First-principles data

Q: What does DD-RSH-CAM give for LiAgAl2Se4 [I-42m] (+3.6% shear strain between [110] and [001])?
A: The computed energy band gap is 3.10 eV.

Task: estimate the HSE12s result for NbPt2Zn3 [P4/mmm].
Answer: computed energy band gap 0.00 eV

Task: estimate the DFT (PBEsol) result for MgCd4S2Se3 [Imm2] (+3% biaxial strain in the (001) plane, other dimensions held).
Answer: computed energy band gap 0.84 eV

Q: What does DFT (r2SCAN) give for YTlPbI6 [P312]?
A: The computed energy band gap is 3.35 eV.

Task: estimate the rev-vdW-DF2 result for SnGe2N4 [Imma] (+1% biaxial strain in the (010) plane).
Answer: computed energy band gap 0.80 eV

Task: estimate the DFT (LDA) result for InGaB2N4 [Amm2] (+2.4% uniaxial strain along [010]).
Answer: computed energy band gap 1.85 eV

Q: What does vdW-DF3-opt2 give for BaCu2Al [R-3m]?
A: The computed energy band gap is 0.00 eV.

Measurements on Pd (Fm-3m) find a band gap of 0 eV (a metal, no gap).
Q: What does HSE12s give for dhcp palladium?
A: The computed energy band gap is 0.00 eV.

Q: What does hybrid DFT (HSE06) give for LiBa2AgAs2 [P-6m2]?
A: The computed energy band gap is 1.10 eV.

Task: estimate the DFT (LDA) result for Ti8Mo2CoNi [I4/mmm].
Answer: computed energy band gap 0.00 eV

Task: estimate the HSE12 result for Ge4C [R3m] (remark: doubtful).
Answer: computed energy band gap 0.21 eV

Task: estimate the TASK result for CdZn2STe2 [I-4m2] (+1.5% uniaxial strain along [001]).
Answer: computed energy band gap 2.02 eV

Q: What does LC-ωPBE give for Rb2VF4 [I4/mmm] (+0.5% biaxial strain in the (001) plane)?
A: The computed energy band gap is 8.94 eV.

Q: What does HSE12s give for Cd3BiI3 [Pm]?
A: The computed energy band gap is 0.77 eV.

Task: estimate the r2SCANh+SOC result for HfZrGe2O8 [Cm] (at 10 GPa).
Answer: computed energy band gap 5.66 eV

Q: What does revTPSS give for BaMgAg [P-6m2]?
A: The computed energy band gap is 0.00 eV.